Relaxed structures from a DFT study of these cases:
- ZrCl4 adsorbed on a full inhibitor layer of aniline (bound by aniline → C6H6N* + ½ H2; 2.7 per nm²) on bare W(110)
- the reaction [C6H6N]* + ZrCl4 → Cl* + [C6H6N]ZrCl3* at a full inhibitor layer of aniline (bound by aniline → C6H6N* + ½ H2; 2.7 per nm²) on bare W(110)
- the reaction ZrCl4 → ZrCl3* + Cl* at a full inhibitor layer of aniline (bound by aniline → C6H6N* + ½ H2; 2.7 per nm²) on bare W(110)
- ZrCl4 adsorbed on a full inhibitor layer of aniline (bound by aniline → C6H6N* + ½ H2; 2.7 per nm²), less one molecule per cell, on bare W(110)

They can include metastable forms and reference structures, such as a clean host or a free molecule. Learned potentials proposed many of the starting structures, and made any amorphous part.

A slab (C24Cl4H24N4W84Zr), relaxed in r2SCAN+rVV10 with the first 42 atoms held:
141
Lattice="12.9382 0 0 -5.9863 11.47 0 0 0 27.5" pbc="T T F"
W 3.862 0.273 6
W 11.586 0.819 6
W 6.373 1.365 6
W 1.159 1.912 6
W 8.883 2.458 6
W 3.669 3.004 6
W -1.545 3.55 6
W 6.179 4.096 6
W 0.965 4.643 6
W 8.69 5.189 6
W 3.476 5.735 6
W -1.738 6.281 6
W 5.986 6.827 6
W 0.772 7.374 6
W 8.497 7.92 6
W 3.283 8.466 6
W -1.931 9.012 6
W 5.793 9.558 6
W 0.579 10.104 6
W -4.635 10.651 6
W 3.09 11.197 6
W 0 0 8.235
W 7.724 0.546 8.235
W 2.51 1.092 8.235
W 10.235 1.639 8.235
W 5.021 2.185 8.235
W -0.193 2.731 8.235
W 7.531 3.277 8.235
W 2.317 3.823 8.235
W 10.042 4.37 8.235
W 4.828 4.916 8.235
W -0.386 5.462 8.235
W 7.338 6.008 8.235
W 2.124 6.554 8.235
W -3.09 7.101 8.235
W 4.635 7.647 8.235
W -0.579 8.193 8.235
W 7.145 8.739 8.235
W 1.931 9.285 8.235
W -3.283 9.832 8.235
W 4.441 10.378 8.235
W -0.772 10.924 8.235
W 3.869 0.272 10.439
W -1.546 3.556 10.45
W 0.76 7.403 10.434
W 3.288 8.455 10.442
W 0.593 10.111 10.439
W 3.107 11.178 10.437
W 11.593 0.838 10.453
W 6.363 1.355 10.481
W 1.154 1.918 10.522
W 8.887 2.459 10.485
W 3.638 3.013 10.474
W 6.199 4.075 10.458
W 0.964 4.649 10.496
W 8.696 5.182 10.479
W 3.461 5.745 10.485
W -1.753 6.29 10.48
W 5.996 6.818 10.461
W 8.492 7.918 10.491
W -1.936 9.019 10.482
W 5.804 9.553 10.515
W -4.629 10.649 10.5
W 10.28 1.71 12.589
W 5.018 2.163 12.644
W 4.849 4.867 12.634
W -0.388 5.521 12.564
W -0.607 8.25 12.633
W -3.297 9.797 12.643
W 4.415 10.416 12.584
W 7.862 0.519 12.663
W 2.626 1.066 12.691
W -0.17 2.769 12.683
W 7.507 3.265 12.711
W 9.991 4.363 12.673
W 7.298 5.993 12.65
W 2.069 6.57 12.656
W -3.041 7.105 12.717
W 4.616 7.636 12.711
W 7.099 8.724 12.705
W 1.923 9.252 12.663
W -0.715 10.927 12.683
W 12.799 0.01 12.805
W 2.284 3.906 12.855
N 6.255 2.142 14.342
N 2.669 5.565 14.409
N 9.961 5.694 14.45
N 1.014 3.122 14.456
C 6.558 0.743 14.57
C 4.042 5.993 14.58
C -5.069 10.372 14.616
C -3.725 11.046 14.583
C 1.03 1.718 14.672
C -0.02 9.805 14.714
C 2.374 10.484 14.745
C 2.306 1.037 14.811
C 5 4.93 14.819
C 6.412 5.3 14.846
C 5.788 7.719 14.829
C 1.403 9.418 14.827
C -0.461 11.202 14.818
H 9.067 5.468 14.876
C 6.823 6.674 14.872
C 4.383 7.374 14.879
C 7.935 0.418 14.956
C -0.207 1.062 14.981
H 8.681 1.217 14.954
H 7.907 9.351 15.003
C 6.699 11.124 15.038
H -0.789 7.138 15.059
H 3.386 10.259 15.091
H -2.943 10.5 15.119
H 6.055 2.656 15.2
H 0.619 3.665 15.221
H -0.719 9.105 15.175
H 11.884 1.656 15.305
H 7.083 4.582 15.31
H 2.128 5.508 15.271
H 6.028 8.646 15.335
H 4.656 4.074 15.391
C -1.977 5.4 15.415
H 7.73 6.911 15.421
H 3.676 8.011 15.396
H -1.312 11.456 15.441
H 3.016 1.456 15.519
H 1.627 8.559 15.452
H 5.859 10.628 15.501
C -0.857 6.212 15.613
H 9.939 3.635 16.098
C -2.129 4.271 16.24
C 0.087 5.901 16.596
H 0.908 6.588 16.775
Cl 10.302 0.449 17.189
C -1.191 3.964 17.21
Cl 6.838 2.699 17.381
C -0.066 4.775 17.391
Zr 7.963 0.614 17.609
H -1.337 3.09 17.833
Cl 0.651 10.164 17.864
H 0.655 4.545 18.165
Cl 8.352 0.957 19.907

A slab (C24Cl4H24N4W84Zr), relaxed in r2SCAN+rVV10 with the first 42 atoms held:
141
Lattice="12.9382 0 0 -5.9863 11.47 0 0 0 27.5" pbc="T T F"
W 3.862 0.273 6
W 11.586 0.819 6
W 6.373 1.365 6
W 1.159 1.912 6
W 8.883 2.458 6
W 3.669 3.004 6
W -1.545 3.55 6
W 6.179 4.096 6
W 0.965 4.643 6
W 8.69 5.189 6
W 3.476 5.735 6
W -1.738 6.281 6
W 5.986 6.827 6
W 0.772 7.374 6
W 8.497 7.92 6
W 3.283 8.466 6
W -1.931 9.012 6
W 5.793 9.558 6
W 0.579 10.104 6
W -4.635 10.651 6
W 3.09 11.197 6
W 0 0 8.235
W 7.724 0.546 8.235
W 2.51 1.092 8.235
W 10.235 1.639 8.235
W 5.021 2.185 8.235
W -0.193 2.731 8.235
W 7.531 3.277 8.235
W 2.317 3.823 8.235
W 10.042 4.37 8.235
W 4.828 4.916 8.235
W -0.386 5.462 8.235
W 7.338 6.008 8.235
W 2.124 6.554 8.235
W -3.09 7.101 8.235
W 4.635 7.647 8.235
W -0.579 8.193 8.235
W 7.145 8.739 8.235
W 1.931 9.285 8.235
W -3.283 9.832 8.235
W 4.441 10.378 8.235
W -0.772 10.924 8.235
W 6.204 4.082 10.446
W 0.769 7.399 10.433
W 3.281 8.456 10.447
W 0.586 10.109 10.438
W 3.873 0.279 10.45
W 11.592 0.837 10.456
W 6.364 1.348 10.463
W 1.158 1.912 10.534
W 8.89 2.465 10.477
W 3.664 3.002 10.519
W -1.554 3.55 10.46
W 0.972 4.642 10.491
W 8.704 5.205 10.471
W 3.467 5.74 10.491
W -1.754 6.271 10.467
W 5.986 6.825 10.464
W 8.481 7.921 10.475
W -1.936 9.012 10.452
W 5.794 9.563 10.515
W -4.631 10.656 10.489
W 3.101 11.185 10.459
W 10.223 1.692 12.605
W 7.545 3.321 12.552
W -0.38 5.499 12.565
W 2.088 6.55 12.65
W -0.594 8.172 12.598
W -3.291 9.792 12.606
W 4.392 10.426 12.615
W 7.751 0.565 12.692
W 2.624 1.041 12.723
W 5.099 2.134 12.732
W -0.152 2.772 12.668
W 4.886 4.82 12.651
W 7.288 6.041 12.68
W -3.066 7.141 12.664
W 4.62 7.641 12.726
W 7.064 8.756 12.68
W 1.923 9.263 12.695
W -0.755 10.876 12.655
W 12.791 0.034 12.828
W 10.06 4.425 12.782
W 2.273 3.879 12.873
N 2.619 5.555 14.417
N -2.974 5.927 14.432
N 1.012 3.023 14.458
C 6.167 0.474 14.565
C 1.004 1.607 14.635
C 4.002 5.933 14.587
C 0.162 9.459 14.566
C -5.161 10.311 14.573
C -3.794 10.941 14.562
C 2.333 10.626 14.732
C 2.281 0.925 14.83
Cl 9.911 2.906 14.837
C 4.898 4.814 14.817
C 6.321 5.095 14.783
C 5.842 7.545 14.839
C 1.601 9.38 14.836
C -0.576 10.708 14.807
C 7.635 0.454 14.883
N 5.546 1.739 14.925
H 9.065 5.809 14.887
C 6.826 6.444 14.876
C 4.421 7.29 14.895
H -0.394 8.561 14.891
H 7.808 9.258 14.875
C -0.236 0.988 15.019
H -0.663 4.779 14.981
H 8.189 1.375 15.092
H 4.549 1.568 15.107
H -3.057 10.351 15.11
H 3.359 10.624 15.107
C 6.638 11.059 15.072
H 6.959 4.299 15.163
H 0.692 3.535 15.277
H 2.056 5.615 15.261
H 11.879 1.607 15.351
H 4.529 3.961 15.372
C -2.048 6.319 15.439
H 3.763 7.966 15.426
H 6.14 8.45 15.354
H 1.953 8.595 15.494
H 5.783 10.558 15.508
H -1.434 10.725 15.472
C -0.836 5.655 15.611
H 7.665 6.604 15.551
H 2.865 1.268 15.683
H -3.309 7.899 16.161
C -2.368 7.376 16.3
C 0.036 6.034 16.63
H 0.942 5.464 16.819
Zr 6.405 1.13 16.866
C -1.482 7.773 17.291
C -0.272 7.103 17.461
Cl 7.624 2.97 17.664
Cl 4.256 1.259 17.9
H -1.731 8.607 17.936
Cl 1.24 10.638 17.934
H 0.411 7.404 18.245

A slab (C24Cl4H24N4W84Zr), relaxed in r2SCAN+rVV10 with the first 42 atoms held:
141
Lattice="12.9382 0 0 -5.9863 11.47 0 0 0 27.5" pbc="T T F"
W 3.862 0.273 6
W 11.586 0.819 6
W 6.373 1.365 6
W 1.159 1.912 6
W 8.883 2.458 6
W 3.669 3.004 6
W -1.545 3.55 6
W 6.179 4.096 6
W 0.965 4.643 6
W 8.69 5.189 6
W 3.476 5.735 6
W -1.738 6.281 6
W 5.986 6.827 6
W 0.772 7.374 6
W 8.497 7.92 6
W 3.283 8.466 6
W -1.931 9.012 6
W 5.793 9.558 6
W 0.579 10.104 6
W -4.635 10.651 6
W 3.09 11.197 6
W 0 0 8.235
W 7.724 0.546 8.235
W 2.51 1.092 8.235
W 10.235 1.639 8.235
W 5.021 2.185 8.235
W -0.193 2.731 8.235
W 7.531 3.277 8.235
W 2.317 3.823 8.235
W 10.042 4.37 8.235
W 4.828 4.916 8.235
W -0.386 5.462 8.235
W 7.338 6.008 8.235
W 2.124 6.554 8.235
W -3.09 7.101 8.235
W 4.635 7.647 8.235
W -0.579 8.193 8.235
W 7.145 8.739 8.235
W 1.931 9.285 8.235
W -3.283 9.832 8.235
W 4.441 10.378 8.235
W -0.772 10.924 8.235
W 3.873 0.28 10.45
W 6.203 4.082 10.446
W 0.769 7.399 10.433
W 3.282 8.457 10.447
W 0.586 10.11 10.437
W 11.592 0.836 10.456
W 6.364 1.347 10.465
W 1.158 1.911 10.535
W 8.891 2.465 10.477
W 3.664 3.002 10.52
W -1.554 3.55 10.46
W 0.972 4.641 10.491
W 8.703 5.205 10.471
W 3.466 5.739 10.491
W -1.754 6.271 10.467
W 5.986 6.824 10.465
W 8.481 7.921 10.474
W -1.936 9.011 10.452
W 5.794 9.563 10.515
W -4.632 10.656 10.489
W 3.1 11.185 10.46
W 10.224 1.693 12.604
W 7.545 3.32 12.55
W -0.38 5.498 12.564
W 2.087 6.549 12.649
W -0.595 8.171 12.596
W -3.291 9.791 12.605
W 4.391 10.427 12.616
W 7.749 0.564 12.694
W 2.625 1.041 12.723
W 5.101 2.134 12.739
W -0.151 2.771 12.669
W 4.886 4.821 12.651
W 7.287 6.04 12.677
W -3.068 7.139 12.664
W 4.619 7.641 12.725
W 7.063 8.756 12.681
W 1.922 9.263 12.695
W -0.757 10.875 12.652
W 12.79 0.03 12.828
W 10.06 4.425 12.784
W 2.274 3.879 12.874
N 2.62 5.554 14.415
N -2.977 5.928 14.434
N 1.015 3.025 14.459
C 6.162 0.473 14.559
C 1.007 1.61 14.637
C 4.002 5.934 14.585
C 0.165 9.459 14.557
C -5.163 10.313 14.572
C -3.795 10.942 14.558
C 2.334 10.627 14.723
C 2.282 0.925 14.829
Cl 9.918 2.908 14.841
C 4.9 4.817 14.817
C 6.321 5.104 14.789
C 5.834 7.551 14.844
C 1.603 9.379 14.833
C -0.578 10.705 14.8
C 7.628 0.45 14.901
N 5.548 1.739 14.927
H 9.063 5.808 14.889
C 6.821 6.453 14.878
C 4.416 7.292 14.896
H -0.39 8.559 14.88
H 7.804 9.259 14.874
C -0.234 0.992 15.019
H 8.19 1.386 14.999
H -0.654 4.8 14.99
H 4.556 1.57 15.13
H -3.056 10.351 15.103
H 3.361 10.626 15.1
C 6.638 11.062 15.072
H 6.962 4.311 15.17
H 0.693 3.538 15.277
H 2.056 5.613 15.259
H 11.881 1.611 15.351
H 4.532 3.965 15.375
C -2.053 6.333 15.438
H 3.754 7.966 15.424
H 6.13 8.457 15.359
H 7.665 6.616 15.546
H 1.952 8.599 15.499
H 5.782 10.564 15.509
H -1.429 10.717 15.474
C -0.835 5.68 15.614
H 2.87 1.265 15.68
H -3.326 7.908 16.149
C -2.38 7.394 16.291
C 0.035 6.075 16.629
H 0.946 5.515 16.821
Zr 6.449 1.132 16.865
C -1.496 7.806 17.277
C -0.28 7.149 17.45
Cl 7.597 3.018 17.666
Cl 4.284 1.138 17.886
H -1.751 8.645 17.915
Cl 1.348 10.675 17.946
H 0.402 7.463 18.23

A slab (C24Cl4H24N4W84Zr), relaxed in r2SCAN+rVV10 with the first 42 atoms held:
141
Lattice="12.9382 0 0 -5.9863 11.47 0 0 0 27.5" pbc="T T F"
W 3.862 0.273 6
W 11.586 0.819 6
W 6.373 1.365 6
W 1.159 1.912 6
W 8.883 2.458 6
W 3.669 3.004 6
W -1.545 3.55 6
W 6.179 4.096 6
W 0.965 4.643 6
W 8.69 5.189 6
W 3.476 5.735 6
W -1.738 6.281 6
W 5.986 6.827 6
W 0.772 7.374 6
W 8.497 7.92 6
W 3.283 8.466 6
W -1.931 9.012 6
W 5.793 9.558 6
W 0.579 10.104 6
W -4.635 10.651 6
W 3.09 11.197 6
W 0 0 8.235
W 7.724 0.546 8.235
W 2.51 1.092 8.235
W 10.235 1.639 8.235
W 5.021 2.185 8.235
W -0.193 2.731 8.235
W 7.531 3.277 8.235
W 2.317 3.823 8.235
W 10.042 4.37 8.235
W 4.828 4.916 8.235
W -0.386 5.462 8.235
W 7.338 6.008 8.235
W 2.124 6.554 8.235
W -3.09 7.101 8.235
W 4.635 7.647 8.235
W -0.579 8.193 8.235
W 7.145 8.739 8.235
W 1.931 9.285 8.235
W -3.283 9.832 8.235
W 4.441 10.378 8.235
W -0.772 10.924 8.235
W 6.203 4.082 10.445
W 0.769 7.399 10.434
W 3.281 8.457 10.447
W 0.586 10.109 10.438
W 3.873 0.28 10.45
W 11.592 0.836 10.456
W 6.363 1.347 10.464
W 1.158 1.912 10.535
W 8.891 2.465 10.477
W 3.664 3.002 10.52
W -1.554 3.55 10.461
W 0.972 4.641 10.49
W 8.704 5.205 10.47
W 3.466 5.74 10.49
W -1.754 6.271 10.467
W 5.986 6.824 10.465
W 8.481 7.921 10.474
W -1.935 9.012 10.452
W 5.795 9.563 10.515
W -4.631 10.656 10.489
W 3.101 11.185 10.459
W 10.224 1.693 12.606
W 7.545 3.32 12.551
W -0.38 5.499 12.564
W 2.088 6.55 12.649
W -0.594 8.173 12.598
W -3.29 9.791 12.606
W 4.392 10.428 12.613
W 7.751 0.565 12.693
W 2.624 1.04 12.725
W 5.1 2.137 12.734
W -0.151 2.772 12.668
W 4.887 4.823 12.652
W 7.286 6.04 12.677
W -3.067 7.141 12.663
W 4.618 7.642 12.726
W 7.062 8.755 12.681
W 1.922 9.265 12.697
W -0.757 10.877 12.655
W 12.793 0.032 12.828
W 10.06 4.425 12.783
W 2.274 3.879 12.873
N 2.618 5.553 14.415
N -2.977 5.927 14.432
N 1.016 3.021 14.457
C 6.164 0.477 14.567
C 1.01 1.605 14.635
C 4 5.936 14.585
C 0.163 9.464 14.562
C -5.16 10.308 14.574
C -3.792 10.937 14.56
C 2.331 10.634 14.734
C 2.285 0.921 14.832
Cl 9.926 2.906 14.839
C 4.9 4.82 14.816
C 6.321 5.11 14.788
C 5.83 7.556 14.844
C 1.601 9.387 14.838
C -0.58 10.711 14.802
C 7.63 0.46 14.89
N 5.543 1.743 14.926
H 9.062 5.807 14.887
C 6.819 6.46 14.876
C 4.412 7.294 14.896
H -0.392 8.565 14.886
H 7.807 9.255 14.876
C -0.232 0.986 15.02
H -0.648 4.807 14.979
H 8.185 1.387 15.071
H 4.546 1.573 15.107
H -3.053 10.344 15.104
H 3.358 10.633 15.11
C 6.641 11.057 15.073
H 6.963 4.319 15.17
H 0.696 3.532 15.276
H 2.055 5.612 15.259
H 11.885 1.606 15.353
H 4.532 3.968 15.376
C -2.055 6.329 15.438
H 3.748 7.967 15.422
H 6.124 8.462 15.36
H 7.663 6.625 15.545
H 1.951 8.605 15.501
H 5.785 10.558 15.508
H -1.432 10.725 15.476
C -0.833 5.682 15.608
H 2.868 1.26 15.687
H -3.336 7.892 16.162
C -2.387 7.382 16.299
C 0.036 6.074 16.625
H 0.95 5.519 16.813
Zr 6.413 1.156 16.867
C -1.505 7.792 17.288
C -0.286 7.138 17.457
Cl 7.655 2.985 17.656
Cl 4.265 1.312 17.904
H -1.765 8.623 17.933
Cl 1.217 10.654 17.935
H 0.395 7.451 18.238

A slab (C18Cl4H18N3W84Zr), relaxed in r2SCAN+rVV10 with the first 42 atoms held:
128
Lattice="12.9382 0 0 -5.9863 11.47 0 0 0 25" pbc="T T F"
W 3.862 0.273 6
W 11.586 0.819 6
W 6.373 1.365 6
W 1.159 1.912 6
W 8.883 2.458 6
W 3.669 3.004 6
W -1.545 3.55 6
W 6.179 4.096 6
W 0.965 4.643 6
W 8.69 5.189 6
W 3.476 5.735 6
W -1.738 6.281 6
W 5.986 6.827 6
W 0.772 7.374 6
W 8.497 7.92 6
W 3.283 8.466 6
W -1.931 9.012 6
W 5.793 9.558 6
W 0.579 10.104 6
W -4.635 10.651 6
W 3.09 11.197 6
W 0 0 8.235
W 7.724 0.546 8.235
W 2.51 1.092 8.235
W 10.235 1.639 8.235
W 5.021 2.185 8.235
W -0.193 2.731 8.235
W 7.531 3.277 8.235
W 2.317 3.823 8.235
W 10.042 4.37 8.235
W 4.828 4.916 8.235
W -0.386 5.462 8.235
W 7.338 6.008 8.235
W 2.124 6.554 8.235
W -3.09 7.101 8.235
W 4.635 7.647 8.235
W -0.579 8.193 8.235
W 7.145 8.739 8.235
W 1.931 9.285 8.235
W -3.283 9.832 8.235
W 4.441 10.378 8.235
W -0.772 10.924 8.235
W 3.874 0.269 10.434
W 0.75 7.393 10.447
W 3.284 8.447 10.447
W 0.589 10.104 10.429
W 3.119 11.166 10.42
W 11.595 0.842 10.467
W 6.36 1.365 10.461
W 1.152 1.92 10.529
W 8.888 2.467 10.477
W 3.646 3.007 10.481
W -1.547 3.562 10.452
W 6.205 4.081 10.464
W 0.973 4.643 10.484
W 8.697 5.193 10.481
W 3.459 5.745 10.482
W -1.765 6.283 10.472
W 5.994 6.819 10.465
W 8.485 7.914 10.485
W -1.928 9.014 10.48
W 5.805 9.552 10.513
W -4.628 10.657 10.495
W 7.853 0.529 12.578
W 10.271 1.678 12.579
W 4.844 4.857 12.633
W -0.442 5.507 12.625
W -0.579 8.219 12.642
W -3.273 9.834 12.612
W 4.403 10.402 12.59
W 2.65 1.056 12.708
W 5.035 2.15 12.65
W -0.181 2.789 12.704
W 7.504 3.265 12.699
W 10.009 4.365 12.706
W 7.312 6.013 12.689
W 2.05 6.554 12.679
W -3.116 7.145 12.722
W 4.619 7.621 12.716
W 7.088 8.748 12.684
W 1.929 9.247 12.67
W -0.678 10.922 12.694
W 12.816 0.03 12.82
W 2.285 3.89 12.834
N 6.282 2.143 14.356
N 1.083 3.023 14.416
N 2.623 5.559 14.42
C 6.637 0.749 14.542
C 1.079 1.62 14.635
C 3.995 5.967 14.592
C -5.049 10.315 14.595
C -3.686 10.965 14.584
C 8.06 0.499 14.734
C 0.132 9.811 14.735
C 2.499 10.567 14.656
C 2.355 0.949 14.823
C 4.919 4.871 14.809
C 6.333 5.194 14.841
C 1.562 9.485 14.832
C -0.348 11.185 14.832
C 6.791 6.542 14.896
C 4.385 7.332 14.896
C 5.798 7.622 14.855
H 7.912 9.278 14.941
C -0.165 0.996 15.008
H 3.527 10.386 15.001
H -2.915 10.403 15.118
C 6.734 11.064 15.064
H 6.066 2.636 15.223
H 0.75 3.547 15.229
Cl 9.535 4.031 15.162
H -0.519 9.055 15.174
H 8.657 1.218 15.287
H 4.538 4.007 15.345
H 7.008 4.455 15.256
H 2.046 5.615 15.262
Zr -1.382 5.659 15.257
Cl -2.998 7.544 15.277
H 6.079 8.544 15.349
H 11.961 1.614 15.374
H 7.705 6.722 15.446
H 3.695 7.998 15.397
H 1.82 8.64 15.457
H 5.895 10.558 15.521
H -1.203 11.425 15.455
H 3.037 1.366 15.558
Cl 0.226 6.995 16.509
Cl -0.668 3.886 16.838
